Simulation summary

- bare α-Al2O3(0001), surface Al atom (bonded to H and 3 O; 0.6 Å above the adsorbate-free surface's top heavy atom) beside reacted AlHMe2 (split into CH3Al (on O), H (on Al) and CH3 (on Al)), coverage 0.73 per nm²: HSE06 ΔSCF on r2SCAN+rVV10 geometries (remark: its lab check passed, but had no case like this; its calibration, in a metal, may not carry over; other products may be lower) Al 2p3/2 BE (vs. E_vac of the adsorbate-free surface, one-point calibration to experiment) 77.75 eV
- Al(111) (clean surface), surface Al atom (bonded to 9 Al, and to Mo of the adsorbate; 1.5 Å below the adsorbate-free surface's top heavy atom) beside the adsorbed product of the step MoCl4* → MoCl3* + Cl* (earlier: MoCl5 dissociates at its bond to Cl), adsorption density 0.91 nm⁻²: RPBE ΔSCF on r2SCAN+rVV10 geometries (remark: its lab check passed, but had no case like this; the product may have lower forms) Al 2p3/2 XPS peak position on a Fermi-referenced binding-energy scale calibrated with one measured line 72.70 eV, Al 2p3/2 core-level shift with respect to the substrate line 0.06 eV
- low-cristobalite SiO2(101) with surface Si–CH3 species at an areal density of 4.9 nm⁻², Al atom (bonded to 2 C and Cl, and to O of the surface) of intact adsorbed AlMe2Cl, adsorption density 0.61 nm⁻²: PBEsol ΔSCF on r2SCAN+rVV10 geometries (remark: its lab check passed, but had no case like this; its calibration, in a metal, may not carry over) Al 2p3/2 BE (vs. E_vac of the adsorbate-free surface, one-point calibration to experiment) 78.29 eV
- bare NiAl(110) surface, surface Al atom (bonded to 6 Ni and 3 Al, and to O and C of the adsorbate; 0.1 Å above the adsorbate-free surface's top heavy atom; one of 2 alike) beside intact adsorbed Mo(CO)6, adsorption density 1.08 nm⁻²: r2SCAN ΔSCF on r2SCAN+rVV10 geometries (remark: its lab check passed, but had no case like this; its calibration, in a metal, may not carry over; at best metastable, as a reacted form is lower) Al 2p3/2 XPS peak position on a Fermi-referenced binding-energy scale calibrated with one measured line 73.01 eV
- Ir(111) (clean surface), Al atom (bonded to O and 2 C, and to 2 Ir of the surface) of intact adsorbed AlMe2(OiPr), adsorption density 0.98 nm⁻²: RPBE ΔSCF on r2SCAN+rVV10 geometries (remark: its lab check passed, but had no case like this; partly dissociated, with a bond stretched by over 18%; its calibration, in a metal, may not carry over) Al 2p3/2 XPS peak position on a Fermi-referenced binding-energy scale calibrated with one measured line 72.92 eV
- bare RuAl(110) surface, surface Al atom (bonded to 6 Ru and 3 Al, and to O of the adsorbate; 0.1 Å above the adsorbate-free surface's top heavy atom) beside reacted Si(OEt)4 (split into C6H15O3Si (on Al and Ru) and C2H5O (on Al and Ru)), adsorption density 1.00 nm⁻²: RPBE ΔSCF on r2SCAN+rVV10 geometries (remark: its lab check passed, but had no case like this; its calibration, in a metal, may not carry over; other products may be lower) Al 2p3/2 XPS peak position on a Fermi-referenced binding-energy scale calibrated with one measured line 72.25 eV
- NH2- and NH-covered beta-phase Si3N4(0001) (6.0 and 6.0 per nm², respectively), Al atom (bonded to 3 C, and to N of the surface) of intact adsorbed AlEt3, adsorption density 0.67 nm⁻²: PBEsol ΔSCF on r2SCAN+rVV10 geometries (remark: its lab check passed, but had no case like this; its calibration, in a metal, may not carry over) Al 2p3/2 BE (vs. E_vac of the adsorbate-free surface, one-point calibration to experiment) 75.70 eV
- TiN(111) covered by 2/3 ML O + 1/3 ML OH, both on the N sites that continue the bulk lattice, Al atom (in C5H14AlO; bonded to O and 2 C, and to O of the surface) of reacted AlMe2(OiPr) (turned into C5H14AlO (with H from the slab, on O)), adsorption density 1.08 nm⁻²: RPBE ΔSCF on r2SCAN+rVV10 geometries (remark: its lab check passed, but had no case like this; an idealized termination; its calibration, in a metal, may not carry over; other products may be lower; the hole is probably overscreened in this small cell) Al 2p3/2 XPS peak position on a Fermi-referenced binding-energy scale calibrated with one measured line 74.07 eV